| compound | case | functional | remark | dopant segregation energy referenced to the mid-film site, negative when segregation is favored [eV per Zn] |
|---|---|---|---|---|
| isolated slab with 6 metal-atom layers built from bulk P42/nmc Hf₀.₅Zr₀.₅O₂ in the (101) orientation | indexed on a 3.6 × 3.6 × 5.2 Å cell, Hf and Zr in alternate planes, bare, 1 Zn for Hf and 1 O vacancy per 45 Å² cell, dopants in the outermost cation layer | one-shot HSE06 on r2SCAN+rVV10 orbitals and geometries | the same calculation in r2SCAN+rVV10 missed its lab check; the doped film is only metastable; the doped film is only metastable with the dopants in the middle; includes a rearrangement of a face with the dopants in the middle | -1.065 |